Compound & Case & Method & Remark & Enthalpy change of the reaction at 298 K [kJ mol⁻¹] \\
\hline
insertion channel of the gas-phase GeH$_2$ + HfF$_4$ reaction leading to Hf(GeH$_2$F)F$_3$ & - & PW6B95-D3(BJ)//ωB97X-D3(BJ) & the same calculation in ωB97M-V missed its lab check on transition metals' reaction enthalpies; the bond is only partly broken in the product & -59.4 \\
gas-phase reaction ZrCl$_3$F + HF → ZrCl$_2$F$_2$ + HCl & - & PBE0-D3(BJ)//ωB97X-D3(BJ) & the same calculation in ωB97M-V missed its lab check on transition metals' reaction enthalpies & -18.3 \\
gas-phase reaction RuH$_2$F$_3$ + H$_2$ → RuH$_3$F$_2$ + HF & - & PBE0-D3(BJ)//ωB97X-D3(BJ) & the same calculation in ωB97M-V missed its lab check on transition metals' reaction enthalpies; a species has a lower, rearranged form; a species is a high-lying doublet, not what would really form & -143.3 \\
gas-phase protolysis Ni(CH2CHCH2)Cp + CH3C(O)OH → Ni(CH2CHCH2)(CH3C(O)O) + CpH & - & r2SCAN-D4//ωB97X-D3(BJ) & the same calculation in ωB97M-V missed its lab check on transition metals' reaction enthalpies & 35.8 \\
ligand-exchange pathway from Ga(CH$_3$)$_3$ + GeH$_4$ to GaH(CH$_3$)$_2$ + GeH$_3$CH$_3$ in the gas phase & - & CCSD(T)//ωB97X-D3(BJ) & not checked against measurements & 6.5 \\
the gas-phase protolysis SiHCl3 + (CH3)3CNH2 → SiHCl2NHC(CH3)3 + HCl & - & CCSD(T)//ωB97X-D3(BJ) & - & 14.0 \\
gas-phase ligand exchange Ir(hfac)(CO)2 + SiH2Cl2 → IrCl(CO)2 + SiH2ClOC(CF3)(CHC(CF3)(O)) & hfac: hexafluoroacetylacetonate & PW6B95-D3(BJ)//ωB97X-D3(BJ) & not checked against measurements & 111.3 \\
the gas-phase abstraction Ti(CH3)Cl3 + SiH3 → Ti(CH3)Cl2 + SiH3Cl & - & r2SCAN-D4//ωB97X-D3(BJ) & the same calculation in ωB97M-V missed its lab check on transition metals' reaction enthalpies & -9.8 \\